Calculated properties

crystal  space group  system  method  remark  result
Sc2BC2  I4/mmm  (001) in-plane biaxial strain of -0.75%  MACE-MPA-0 (machine-learned potential)  without LO-TO splitting  ω_max(Γ) 1326 cm^-1
RbGeBi  P63mc  -  GAM  -  ΔEf -0.10 eV per atom